Simulation summary

a-InGaZnO (In:Ga:Zn = 2:1:1), O atom (bonded to 3 In; 3.93 Å from the defect) at an O vacancy holding two H (charge +2; as one H on metal and a hydroxyl; the missing O was bonded to 4 In; nearest metals In at 2.0 Å, In at 2.3 Å, In at 2.4 Å, In at 2.7 Å and In at 3.6 Å)
functional: LAK on r²SCAN geometries
remark: such values missed their lab check; a learned potential made the glass
¹⁷O quadrupolar coupling constant C_Q: -4.77 MHz

InGaZnO4 in a low-density amorphous state at 5.24 g/cm³, Zn atom (neighbours O at 1.91, 1.96, 1.97 and 2.17 Å; nearest metal Zn at 3.02 Å; 2.62 Å from the defect) at interstitial H (charge +1; as a hydroxyl; nearest metals Zn at 2.4 Å, In at 2.6 Å, Zn at 2.6 Å, Zn at 2.8 Å and In at 2.9 Å)
functional: r²SCAN ΔSCF
remark: not checked against measurements; a learned potential made the glass; without the cell's charged background, about 0.2 eV higher per unit of positive charge
EB(Zn 2p) − ⟨EB(Zn 2p, defect-free film)⟩: 0.38 eV

interstitially incorporated H close to where an amorphous Al2O3 film meets bixbyite-phase In2O3(001), z = 4.9 Å into a-Al2O3 (z = 0 at interface 2), nearest bonded atoms 1 O at q = +1 and 2 Al at q = -1
functional: hybrid DFT (HSE06)
remark: one site in one model
net spin moment, q = +1: 0.00 μ_B
H–O bond length, the shortest bond of the H atom, in charge state +1: 0.961 Å
IAO-based partial atomic charge on H at total charge +1: 0.40 e

amorphous In-Ga-Zn oxide (In:Ga:Zn = 3:1:1), In atom (bonded to 5 O; 3.48 Å from the defect) at an O vacancy holding two H (charge 0; as two H on metals; the missing O was bonded to 1 In and 3 Zn; nearest metals Zn at 1.9 Å, Zn at 2.1 Å, In at 2.1 Å, Zn at 2.8 Å and Zn at 3.3 Å)
functional: DFT (r2SCAN)
remark: such values missed their lab check, which had only other elements; a learned potential made the glass
¹¹⁵In quadrupolar coupling constant C_Q: 217 MHz
electric field gradient asymmetry parameter: 0.38

gas-phase silylation SiH2Cl2 + SiH2Cl2 → SiHCl2SiHCl2 + H2
functional: transition-state theory with Eckart tunneling on ωB97M-V//ωB97X-D3(BJ)
remark: not checked against measurements
log₁₀[k∞(100 °C)/(cm³ molec⁻¹ s⁻¹)]: -53.1
log₁₀[k∞(200 °C)/(cm³ molec⁻¹ s⁻¹)]: -45.0
log₁₀[k∞(300 °C)/(cm³ molec⁻¹ s⁻¹)]: -39.7
log₁₀[k∞(400 °C)/(cm³ molec⁻¹ s⁻¹)]: -35.8

monoclinic ZrO2, carbon–carbon defect pair (C_O–C_O), charge -2, at a 4-fold site of O and a 3-fold site of O, C1 symmetry, local vibrational mode: the only one, mainly a stretch of C-C
functional: RPBE at r²SCAN's lattice
remark: its lab check passed, but had no case like this
ν_harm: 989 cm^-1

Si (Fd-3m), ordered alloy with Ti on 1 of 16 Si sites, neutral Si15Ti cell of symmetry F-43m, in tension along [111], other stresses relaxed
functional: HSE06 on r²SCAN geometries
remark: on a coarse k-mesh that may miss the band edges
band gap at the r2SCAN peak stress (highest occupied to lowest unoccupied level, zero if the solute adds carriers): 0.00 eV

gas-phase reaction SiCl(CH3)3 + B(OH)(OSiH3)2 → Si(CH3)3(OB(OSiH3)2) + HCl, second reactant: a molecular model of boron's hydroxyl; surface modeled: silica
functional: transition-state theory with Eckart tunneling on r²SCAN-D4//ωB97X-D3(BJ)
remark: not checked against measurements
log₁₀[k∞(100 °C)/(cm³ molec⁻¹ s⁻¹)]: -32.1
log₁₀[k∞(200 °C)/(cm³ molec⁻¹ s⁻¹)]: -28.6
log₁₀[k∞(300 °C)/(cm³ molec⁻¹ s⁻¹)]: -26.3
log₁₀[k∞(400 °C)/(cm³ molec⁻¹ s⁻¹)]: -24.7